First-principles data

ωB97M-V//r2SCAN+rVV10 gives the reaction O-[C8H11O2Si]* + HfCp(NMe2)3 → O-Hf(C5H5)(NMe2)2* + [C8H11O2Si]NMe2 (HfCp(NMe2)3 = (cyclopentadienyl)tris(dimethylamido)hafnium) at a full inhibitor layer of trimethoxy(phenyl)silane (bound by SiPh(OMe)3 + H* → SiC8H11O2* + CH4O; 2.1 per nm²), less one molecule per cell, on amorphous SiO₂ surface bearing 4.1 OH groups per nm² (1.45 nm² cell) (remark: not checked against measurements; an unconfirmed saddle; one patch of a glass that a learned potential made; the reference layer relaxed to a lower form; the slab has a lower form) a transition-state energy relative to the separated reactants of 0.41 eV and an activation energy from the adsorbed state of 1.61 eV.
PBE0-D3(BJ) on r2SCAN+rVV10 geometries predicts that the reaction Si-O + HF → Si-F + H-O of one molecule with one Si-O bond in amorphous SiO_x (x = 1.75) in a supercell of composition Si₄₀O₇₀ (at one 1.63 Å bond picked for a low transition state, with the attacked Si bonded to 4 O, and the leaving O to 2 Si at an angle of 119° to the bond) (remark: barely checked against measurements; the glass is a bond-switching model; probably about 0.2 eV too low, to judge by coupled cluster on molecules; the attacked bond doesn't fully break) has a barrier height ΔE‡ relative to the infinitely separated molecule and glass of 0.60 eV and a ΔE‡ relative to the molecule's lowest minimum beside the bond of 0.82 eV.
rev-vdW-DF2//r2SCAN+rVV10 predicts that the reaction N-H* + MoO2Cl2 → N-MoO2Cl* + HCl on (111) face of TiN with a complete NH adlayer in the bulk-continuation nitrogen sites (0.93 nm² cell) (remark: r2SCAN+rVV10 missed its lab check on barriers) has a transition-state energy relative to the separated reactants of 0.26 eV.
HSE06-D3(BJ)//r2SCAN+rVV10 predicts that the reaction [C2H3O2]* + Mo(cht)(CO)3 → [C2H3O2]Mo(cht)(CO)2* + CO (Mo(cht)(CO)3 = tricarbonyl(cycloheptatriene)molybdenum) at a full inhibitor layer of acetic acid (bound by AcOH + NH2* → C2H3O2* + NH3; 4.3 per nm²) on non-crystalline Si₃N₄ with 4.3 surface NH₂ and 4.3 surface NH per square nanometer (1.16 nm² cell) (remark: not checked against measurements; an unconfirmed saddle; its edge-sharing tetrahedra may be unusually reactive; one patch of a glass that a learned potential made; the slab has a lower form) has a transition-state energy relative to the separated reactants of 1.01 eV and an activation energy from the adsorbed state of 1.89 eV.
ωB97M-V//r2SCAN+rVV10 predicts that the reaction O-H* + MoO2Cl2 → O-MoO2Cl* + HCl at a full inhibitor layer of trichloro(propyl)silane (bound by Si(nPr)Cl3 + H* → SiC3H7Cl2* + HCl; 2.7 per nm²), less one molecule per cell, on amorphous Al₂O₃ surface bearing 7.2 OH groups per nm² (1.11 nm² cell) (remark: not checked against measurements; a higher saddle may lie on the way; one patch of a glass that a learned potential made; the slab has a lower form) has a transition-state energy relative to the separated reactants of -0.27 eV and an activation energy from the adsorbed state of 0.86 eV.
optB88-vdW//r2SCAN+rVV10 predicts that the reaction O-H* + Ru(tmm)(CO)3 → O-Ru(CO)3(tmm·H)* (Ru(tmm)(CO)3 = tricarbonyl(trimethylenemethane)ruthenium) at a full inhibitor layer of butanethiol (bound by BuSH + OH* → C4H9S* + H2O; 5.6 per nm²), less one molecule per cell, on OH-covered Cu₂O(100) (5.6 bridging OH per nm²), a model for native Cu oxide (1.43 nm² cell) (remark: not checked against measurements; from a constrained structure, not a true saddle) has a transition-state energy relative to the separated reactants of 4.04 eV, an activation energy from the adsorbed state of 4.79 eV and an ETS(inhibited) − ETS(uninhibited), each at its best site of 3.87 eV.
optB88-vdW//r2SCAN+rVV10 predicts that the reaction Mo(PhEt)2 → C16H19Mo* + H* (by C-H scission; Mo(PhEt)2 = bis(ethylbenzene)molybdenum) at a full inhibitor layer of bis(dimethylamino)dimethylsilane (bound by SiMe2(NMe2)2 → SiC4H12N* + C2H6N*; 1.3 per nm²), less one molecule per cell, on pristine W(110) (1.48 nm² cell) (remark: not checked against measurements; a structure isn't fully relaxed) has a transition-state energy relative to the separated reactants of -1.73 eV, an ETS(inhibited) − ETS(uninhibited), each at its best site of 1.16 eV and an E(adsorbed products) − E(separated reactants) of -2.75 eV.
rev-vdW-DF2//r2SCAN+rVV10 predicts that the reaction Hf(NMe2)4 → HfC8H24N4(H)* (in which the surface's O-H bond parts, with what it took from the surface in brackets; Hf(NMe2)4 = tetrakis(dimethylamido)hafnium) at a full inhibitor layer of 3-hexyne (bound by hexyne + H* → C6H11*; 2.5 per nm²) on amorphous HfO₂ surface bearing 6.7 OH groups per nm² (1.19 nm² cell) (remark: not checked against measurements; one patch of a glass that a learned potential made) has a transition-state energy relative to the separated reactants of 0.48 eV, an activation energy from the adsorbed state of 1.15 eV and an ETS(inhibited) − ETS(uninhibited), each at its best site of 2.35 eV.
optB88-vdW//r2SCAN+rVV10 predicts that the reaction MoOCl4 → MoCl4* + O* on pristine Mo(110) (1.12 nm² cell) (remark: r2SCAN+rVV10 missed its lab check on barriers; a higher saddle may lie on the way; a structure isn't fully relaxed; an unconfirmed saddle) has a transition-state energy relative to the separated reactants of -5.60 eV.
PBE0-D3(BJ) on r2SCAN+rVV10 geometries gives the reaction Al-N + H2O → Al-OH + H-N of one molecule with one Al-N bond in amorphous phase of Al₃O₃N (at one 1.87 Å bond picked for a low transition state, with the attacked Al bonded to 2 O and 2 N, and the leaving N to 4 Al at angles of 82°, 110° and 156° to the bond) (remark: barely checked against measurements; a learned potential made the glass; probably about 0.2 eV too low, to judge by coupled cluster on molecules; the search is unsure in glasses with a metal) a barrier height ΔE‡ relative to the infinitely separated molecule and glass of 0.36 eV.
r2SCAN+rVV10 predicts that the reaction Si-N + CH3OH → Si-OCH3 + H-N of one molecule with one Si-N bond in amorphous hydrogenated silicon carbonitride (a-SiCN:H) containing 39 at.% hydrogen (Si₃₆N₂₂C₂₈H₅₄ model) (at one 1.72 Å bond picked as typical, with the attacked Si bonded to 2 N and 2 C, and the leaving N to 3 Si at angles of 113° and 121° to the bond) (remark: barely checked against measurements; the glass is a bond-switching model; probably about 0.2 eV too low, to judge by coupled cluster on molecules; the attacked bond doesn't fully break) has a barrier height ΔE‡ relative to the infinitely separated molecule and glass of 1.62 eV and a ΔE‡ relative to the molecule's lowest minimum beside the bond of 2.21 eV.
r2SCAN+rVV10 gives the reaction HfCp(NMe2)3 → Hf(C5H5)(NMe2)2* + NMe2* (HfCp(NMe2)3 = (cyclopentadienyl)tris(dimethylamido)hafnium) at a full inhibitor layer of hexanethiol (bound by HexSH → C6H13S* + ½ H2; 5.7 per nm²), less one molecule per cell, on pristine Ru(0001) (1.57 nm² cell) (remark: not checked against measurements; a structure isn't fully relaxed; from a constrained structure, not a true saddle; the inhibitors move aside, over an unknown barrier) a transition-state energy relative to the separated reactants of 4.61 eV, an activation energy from the adsorbed state of 5.33 eV and an ETS(inhibited) − ETS(uninhibited), each at its best site of 7.10 eV.